Computed values

Formula & Space group & System & Theory & Remark & Result \\
\hline
ring-closed CH(SiH$_{2}$)CHCHCHCH adsorbed on the silicon-terminated (10$\bar{1}$2) face of TaSi$_{2}$ & - & - & rev-vdW-DF2 & - & shortest bond from adsorbate Si to surface Ta 2.67 Å; shortest bond from adsorbate Si to surface Si 2.72 Å; shortest bond from adsorbate H to surface Ta 1.93 Å; shortest bond from adsorbate C to surface Si 1.93 Å; shortest bond from adsorbate C to surface Ta 2.78 Å; longest Si-H bond length within the adsorbate 1.64 Å \\
unsupported 8-cation-layer (101) slab cleaved from ferroelectric o-ZrO$_{2}$ (Pca21) & - & c as the polar axis, biaxial strain of -1.5%, OH⁻/H⁺ adsorbed on the positive/negative polar surfaces, 1 each per 36 Å² & HSE06 on r2SCAN+rVV10 geometries & not checked against measurements; sensitive to the arrangement of H & vacuum level at the polarization's positive face minus that at its negative face 0.03 eV \\
cubic Cu & #225 & (111) cleavage through a layer of substitutional Ta on Cu sites, Ta coverage 4.52 atoms nm⁻² or 1 per 4 primitive 1×1 cells, no net cell charge, cleavage through a 2.06 Å interlayer gap & DFT (r2SCAN) & - & rigid separation energy (at a rigid opening of 2.2 Å) 2.966 J/m²; rigid separation energy (rigidly separated, far apart) 3.233 J/m² \\
rearranged form of fluorinated β-Ga2O3(010), with terminal F and bridging F, after replacing 2.2 O per nm² by 2 F each & - & removal of one surface atom as GaF3(g), simulation cell with a 1.37 nm² cross-section parallel to the surface & rev-vdW-DF2//r2SCAN+rVV10 & not checked against measurements; a rebuilt layer, which a real surface needn't reach; an upper bound & removal energy (at the easiest site found, with any ligands taken from the surface) 2.89 eV \\
reaction CH$_{3}$CF=CH$_{2}$(g) + e⁻ → CH$_{3}$CFCH(g) + H⁻(g) & - & parent molecule: 2-fluoropropene & ωB97M-V//ωB97X-D3(BJ) & not checked against measurements & thermochemical threshold energy at 0 K 4.16 eV \\
amorphous InGaZnO4 of low density (4.75 g/cm³) & - & metal with a share of the trapped electrons at an O vacancy holding one H (charge -1; with two electrons trapped on metals) & r2SCAN ΔSCF & not checked against measurements; a learned potential made the glass; without the cell's charged background, about 0.2 eV higher per unit of positive charge; some sites may ionize in a larger cell; some sites aren't minima in HSE06; some sites include a lasting rearrangement of the glass; most sites are probably less stable than at charge +1 & core-level In 3d binding-energy shift (relative to its element's mean in the defect-free film, mean over 26 sites where that is In) -0.59 eV; core-level In 3d binding-energy shift (relative to its element's mean in the defect-free film, lowest of 26 sites where that is In) -1.32 eV; core-level In 3d binding-energy shift (relative to its element's mean in the defect-free film, highest of 26 sites where that is In) 0.12 eV; core-level In 3d binding-energy shift (relative to its element's mean in the defect-free film, mean over the 5 sites where it's bonded to 2 O) -0.27 eV; core-level In 3d binding-energy shift (relative to its element's mean in the defect-free film, mean over the 9 sites where it's bonded to 3 O) -0.65 eV; core-level In 3d binding-energy shift (relative to its element's mean in the defect-free film, mean over the 11 sites where it's bonded to 4 O) -0.72 eV \\
substitutional N at the O site in a-InGaZnO with In:Ga:Zn = 1:1:4 & - & on a fourfold-coordinated O site with Zn (1.91, 1.95, 1.96 Å) and In (2.18 Å) neighbors in the pristine host & DD-PBE0 & a learned potential made the glass; not checked against measurements, and a related check on crystals missed; one site in one model & reaction energy of filling the O vacancy (negative if favourable) (from ½N2, charge 0 when empty and -1 when filled, Fermi level at the conduction band minimum) 0.45 eV; reaction energy of filling the O vacancy (negative if favourable) (from ½N2, charge +2 when empty and -1 when filled, Fermi level at the conduction band minimum) -0.60 eV \\
clean Nb(110) & - & etch step CH3Cl(g) → CH3 (on 3 Nb) + Cl (on 3 Nb) (CH3Cl breaking its C-Cl bond), simulation cell with a 1.23 nm² cross-section parallel to the surface & r2SCAN+rVV10 & not checked against measurements & adsorption energy before reaction (negative if bound) -0.86 eV; reaction energy (from the separated reactants to the product) -4.19 eV \\